rhombohedral SbCl3 in R3c, No. 161
functional: PBE+D3
hole mass in the heaviest direction: 0.78 mₑ
density-of-states mass of the holes: 0.69 mₑ
holes' distance to the next band at their edge: 1.04 eV
holes' least distance to the next band, among the states near their edge: 0.83 eV
ratio of the heavier carrier's mean mass to the lighter one's: 1.33
mean mass of the heavier carrier: 0.97 mₑ

cubic pyrochlore Y2Ge2O7
functional: r2SCAN
hole mass in the heaviest direction: 2.58 mₑ
holes' distance to the next band at their edge: 0.16 eV
electrons' least distance to the next band, among the states near their edge: 1.41 eV
holes' least distance to the next band, among the states near their edge: 0.00 eV
distance from the electrons' edge to the other spin's: 0.00 eV
distance from the holes' edge to the other spin's: 0.00 eV

monoclinic Hg2GeSe2S2 in C2, No. 5
functional: r2SCAN
hole mass in the heaviest direction: 4.95 mₑ
density-of-states mass of the holes: 1.46 mₑ
holes' distance to the next band at their edge: 0.22 eV
holes' least distance to the next band, among the states near their edge: 0.14 eV

Zn2SeCl2 in I-4m2
functional: r2SCAN+rVV10
hole mass in the heaviest direction: 7.88 mₑ
holes' distance to the next band at their edge: 0.00 eV
electrons' least distance to the next band, among the states near their edge: 1.85 eV
holes' least distance to the next band, among the states near their edge: 0.00 eV
distance from the electrons' edge to the other spin's: 0.00 eV
distance from the holes' edge to the other spin's: 0.00 eV